a mean-field microkinetic model on rev-vdW-DF2 (worse than guessing on published processes) run on thermal ALD of Ru on Ru(10-11) using Ru(dmbd)(CO)3 and HCOOH, doses: 10 Pa for 2 s then 100 Pa for 10 s, with 5 s purges, dmbd: 2,3-dimethylbutadiene (remark: this model missed its lab check; the precursor already loosens a ligand as it lands; the model has no sink for the precursor's carbon, so any that stays limits growth; self-limited growth) finished: net Ru GPC at 400 °C = 3.1 atoms/nm²